First-principles data

Formula & Symmetry & Case & Theory & Work function [eV] \\
\hline
orthorhombic Ti₃SiO & Cmcm & (010) facet & r2SCAN & 3.8 \\
W3Si4 & I4/mmm & (112) surface & r2SCAN & 4.2 \\
Mg2In7 & C2/m & (310) surface & r2SCAN & 3.8 \\
tetragonal RhCu₄ & I4/m & (101) facet & r2SCAN & 4.8 \\
orthorhombic MnPd₃Ge₂ & Pmc2₁ & (010) facet & r2SCAN & 4.8 \\
monoclinic Pt₆B & C2/c & (111) facet & r2SCAN & 5.5 \\
trigonal PtTe₅ & P-3m1 & (0001) facet & r2SCAN & 5.1 \\
tetragonal Mg₂Au & I4/mcm & (101) facet & r2SCAN & 3.8 \\
trigonal Fe₃Co₄Ge₂ & P-3m1 & (01-12) facet & r2SCAN & 4.4 \\
orthorhombic ZrTi₂C & Cmmm & (150) facet & r2SCAN & 3.8 \\
orthorhombic BaCd & Cmcm & (150) facet & r²SCAN+rVV10 & 2.5 \\
rhombohedral Li₃Sn₄Se₈ & R-3m & (10-14) facet & r²SCAN+rVV10 & 4.3 \\